Simulation summary

r²SCAN predicts that AgNi2Al3 (space group P2/m) has an average nearest-neighbor distance at the 12-coordinate Ni site of 2.663 Å.